First-principles data

Crystal  Space group  Case  Method  Remark  γ_usf, relaxed parallel as well as perpendicular to the slip plane [mJ/m²]  u_max/u_slip on the γ-line, relaxed both normal to the plane and sideways
InP  F-43m  shear displacement of 1/2[1-10] across the (111) slip plane, shuffle-type slip, 2×10²⁰ e⁻/cm³ of free carriers  r2SCAN  not checked against measurements  856  0.5